First-principles data

- Au2BaP4 [Fddd, No. 70]: evGW0@r²SCAN calculated E_g (direct) 1.328 eV